First-principles data

We ran r²SCAN on a free-standing 2.95 nm thick (110) film of RuAl [Pm-3m] (14 atomic layers) (remark: magnetic here, unlike the bulk, perhaps spuriously; functionals differ widely on its moments) and found that its electronic density of states at the Fermi energy, N(E_F) is 0.779 states/(eV atom).